According to HSE06, a sodium-for-molybdenum substitution in 3R-molybdenum disulfide has a distance between Na and its nearest neighbor S in the 0 charge state of 2.57 Å, a displacement of Na from the lattice site in charge state 0 of 0.06 Å, a distance between Na and its nearest neighbor S in the -1 charge state of 2.57 Å, a displacement of Na from the lattice site in charge state -1 of 0.03 Å, a distance between Na and its nearest neighbor S in the -2 charge state of 2.56 Å and a displacement of Na from the lattice site in charge state -2 of 0.04 Å.